Calculated properties

formula, space group, case, method, result, experiment
chalcopyrite AgInSe2, I-42d, -, r²SCAN+rVV10, density ρ 5.72 g/cm³; decomposition energy (negative if stable) -18 meV/atom; cohesive energy E_c 3.30 eV atom⁻¹, "density = 5.81 g/cm³ (chalcopyrite, X-ray), cohesive energy = 3.122 eV per atom (heat of atomization)"
LaAu2Cd9, I41/amd, -, DFT-r2SCAN, density ρ 9.85 g/cm³; decomposition energy (negative if stable) 7 meV/atom; cohesive energy E_c 1.98 eV atom⁻¹; density of states at the Fermi level 0.28 per eV per atom, -
Li2Ti5B12, R-3m, -, r²SCAN+rVV10, density ρ 3.68 g/cm³; cohesive energy E_c 6.38 eV atom⁻¹; density of states at the Fermi level 0.079 per eV per atom, -
Ti3O, Cmmm, -, DFT-r2SCAN, density ρ 4.96 g/cm³; decomposition energy (negative if stable) -22 meV/atom; cohesive energy E_c 5.75 eV atom⁻¹; density of states at the Fermi level 0.51 per eV per atom, -
V3O7, Cc, -, r²SCAN+rVV10, density ρ 4.40 g/cm³; decomposition energy (negative if stable) 29 meV/atom; cohesive energy E_c 6.01 eV atom⁻¹, V3O7 (C2/c): density = 3.58 g/cm³
Mo24Se31, P-1, -, DFT-r2SCAN, density ρ 6.53 g/cm³; decomposition energy (negative if stable) 39 meV/atom; cohesive energy E_c 4.47 eV atom⁻¹; density of states at the Fermi level 0.53 per eV per atom, -
LaGe3, R-3m, -, DFT-r2SCAN, density ρ 6.75 g/cm³; decomposition energy (negative if stable) 101 meV/atom; cohesive energy E_c 4.36 eV atom⁻¹; density of states at the Fermi level 0.43 per eV per atom, -
NaSr2(O2)3, P42/mnm, -, DFT-r2SCAN, density ρ 3.68 g/cm³; decomposition energy (negative if stable) 95 meV/atom; cohesive energy E_c 4.00 eV atom⁻¹; density of states at the Fermi level 0.31 per eV per atom, -
FeCoB8, P-4m2, -, DFT-r2SCAN, density ρ 4.95 g/cm³; decomposition energy (negative if stable) 269 meV/atom; cohesive energy E_c 5.73 eV atom⁻¹; density of states at the Fermi level 0.27 per eV per atom, -
NiAu2Ga4Ge2, P-3m1, -, DFT-PBEsol, density ρ 9.18 g/cm³; decomposition energy (negative if stable) 40 meV/atom; density of states at the Fermi level 0.39 per eV per atom, -
Pt10As3Te17, Pm, spin-unpolarized, DFT-r2SCAN, density ρ 9.66 g/cm³; cohesive energy E_c 3.87 eV atom⁻¹; density of states at the Fermi level 0.22 per eV per atom, -
RhPtSb2, Pnnm, -, DFT-r2SCAN, density ρ 11.26 g/cm³; decomposition energy (negative if stable) 8 meV/atom; cohesive energy E_c 4.53 eV atom⁻¹; density of states at the Fermi level 0.48 per eV per atom, -
scheelite-type HfSiO4, I41/a, -, DFT-r2SCAN, density ρ 7.71 g/cm³; cohesive energy E_c 7.11 eV atom⁻¹, density = 7.76 g/cm³ (scheelite type)
Be2TaN3, Cmc21, -, DFT-r2SCAN, density ρ 7.03 g/cm³; decomposition energy (negative if stable) 87 meV/atom; cohesive energy E_c 6.14 eV atom⁻¹, -
Pb2OsO6, Fm-3m, -, DFT-r2SCAN, density ρ 9.38 g/cm³; decomposition energy (negative if stable) 149 meV/atom; cohesive energy E_c 4.41 eV atom⁻¹, -
PbCuO2, Imma, -, r²SCAN+U, density ρ 8.82 g/cm³; decomposition energy (negative if stable) 38 meV/atom, -
LiRaBiTe3, Cmcm, -, r²SCAN+rVV10, density ρ 6.74 g/cm³; decomposition energy (negative if stable) -16 meV/atom; cohesive energy E_c 3.31 eV atom⁻¹, -
CsGdNi4Si4, P4/mmm, -, DFT-r2SCAN, density ρ 5.62 g/cm³; decomposition energy (negative if stable) 144 meV/atom; cohesive energy E_c 4.67 eV atom⁻¹; density of states at the Fermi level 0.68 per eV per atom, -
Ti9In4C6, P3m1, -, DFT-r2SCAN, density ρ 6.02 g/cm³; decomposition energy (negative if stable) 21 meV/atom; cohesive energy E_c 5.95 eV atom⁻¹; density of states at the Fermi level 0.33 per eV per atom, -
Ir2Ga2Sn, P-4c2, -, DFT-r2SCAN, density ρ 12.45 g/cm³; decomposition energy (negative if stable) 50 meV/atom; cohesive energy E_c 4.99 eV atom⁻¹; density of states at the Fermi level 0.10 per eV per atom, -
Ti4V2NiPd, Pmmm, -, DFT-r2SCAN, density ρ 6.47 g/cm³; decomposition energy (negative if stable) 67 meV/atom; cohesive energy E_c 4.82 eV atom⁻¹; density of states at the Fermi level 1.07 per eV per atom, -
Cs10Si4Te3, R3m, -, r²SCAN+rVV10, density ρ 3.87 g/cm³; decomposition energy (negative if stable) 32 meV/atom; cohesive energy E_c 2.76 eV atom⁻¹, -
Be8BCl3F16, P6/m, -, DFT-r2SCAN, density ρ 1.75 g/cm³; decomposition energy (negative if stable) 20 meV/atom; cohesive energy E_c 5.09 eV atom⁻¹, -
KYSe2, R-3m, -, r²SCAN+rVV10, density ρ 4.16 g/cm³; decomposition energy (negative if stable) -205 meV/atom; cohesive energy E_c 4.73 eV atom⁻¹, -
CuGa4As3S2, I-4m2, -, DFT-r2SCAN, density ρ 4.97 g/cm³; decomposition energy (negative if stable) 29 meV/atom; cohesive energy E_c 3.49 eV atom⁻¹, -
Sc2Fe2RuAl, C2/m, -, DFT-r2SCAN, density ρ 5.79 g/cm³; decomposition energy (negative if stable) 37 meV/atom; cohesive energy E_c 4.94 eV atom⁻¹; density of states at the Fermi level 0.68 per eV per atom, -
CsAgHfTe3, P21/m, -, r²SCAN+rVV10, density ρ 6.59 g/cm³; decomposition energy (negative if stable) -5 meV/atom; cohesive energy E_c 3.96 eV atom⁻¹, -
Zn15PdTe15, Pmm2, -, DFT-r2SCAN, density ρ 5.74 g/cm³; decomposition energy (negative if stable) 39 meV/atom; cohesive energy E_c 2.47 eV atom⁻¹, -
NbVO5, P4/n, -, DFT-r2SCAN, density ρ 4.03 g/cm³; decomposition energy (negative if stable) 7 meV/atom; cohesive energy E_c 6.33 eV atom⁻¹, -
AgBi2Te4, R-3m, -, r²SCAN+rVV10, density ρ 7.89 g/cm³; decomposition energy (negative if stable) 39 meV/atom; cohesive energy E_c 2.78 eV atom⁻¹; density of states at the Fermi level 0.71 per eV per atom, -
Pr3IrTe2, C2/m, -, DFT-r2SCAN, density ρ 7.70 g/cm³; decomposition energy (negative if stable) 27 meV/atom; density of states at the Fermi level 0.62 per eV per atom, -
AuAlSe2, C2, -, DFT-r2SCAN, density ρ 6.57 g/cm³; cohesive energy E_c 3.59 eV atom⁻¹, -